Calculated properties

We ran PBE+D2 on a sheet of NbSSe in R3m (4 layers) (remark: doubtful) and found that its work function φ is 5.83 eV.

When a sheet of BN in P-6m2 (4 layers) is calculated with rev-vdW-DF2, the average nearest-neighbor distance ⟨dNN⟩ is 1.450 Å, the thickness between the outermost atoms is 9.840 Å and the mean interlayer spacing ⟨d⟩ is 3.280 Å.